Simulation summary

CsRbWO4 (I-4)
functional: DFT-r2SCAN
elastic constant C11: 24.39 GPa
elastic constant C12: 16.66 GPa
elastic constant C13: 13.75 GPa
elastic constant C33: 14.95 GPa
elastic constant C44: -0.17 GPa

iron mononitride (FeN) (No. 216), in the unit cell of ZnN
functional: SevenNet-0 (machine-learned potential)
elastic constant C11: 12.19 GPa
elastic constant C12: -42.01 GPa
elastic constant C44: 20.82 GPa

BiO4Yb (No. 141)
functional: DFT-PBEsol
remark: doubtful: the cell is unstable against strain in DFT
elastic constant C11: 204.3 GPa
elastic constant C12: 53.71 GPa
elastic constant C13: 94.18 GPa
elastic constant C33: 304.2 GPa
elastic constant C44: 49.26 GPa

RuW (No. 221)
functional: PET-OMat-S (machine-learned potential)
remark: doubtful: the cell is unstable against strain in DFT
elastic constant C11: 22.19 GPa
elastic constant C12: 401.9 GPa
elastic constant C44: 65.20 GPa